Simulation summary

crystal  symmetry  system  method  mean atomic volume [Å³/atom]
CSi$_{3}$Sn$_{2}$  P3m1, trigonal  (0001) biaxial strain, ε = +1.5%  PET-OMat-S (machine-learned potential)  21.8